Calculated properties

| Formula | Space group | Functional | Atomic volume [Å^3/atom] |
|---|---|---|---|
| tetragonal Cs2NiO2 | I4/mmm, tetragonal | r2SCAN+rVV10 | 25.4 |